| Compound | Symmetry | System | Theory | Result |
|---|---|---|---|---|
| hR24-tungsten triboride | R-3m | zinc dissolved at low concentration | r²SCAN | enthalpy of solution of Zn substituting for W 3.04 eV; solution energy of Zn on the W site at saturation 3.04 eV; misfit volume of substitutional zinc on the tungsten sublattice 1.8 Å^3 |
| YPdGa5 | P4/mmm | - | r²SCAN | calculated E_gap 0.00 eV |
| Ba6Al2O8(O2) | I4/m | - | derived from a search for surface states (r²SCAN) | semilocal Eg(surface)/Eg(bulk) 93 % |
| ordered Cu3Ta0.5Nb0.5S4 | P-4m2 | - | r²SCAN | shear modulus of elasticity 27 GPa; Young's modulus (Y) 67 GPa |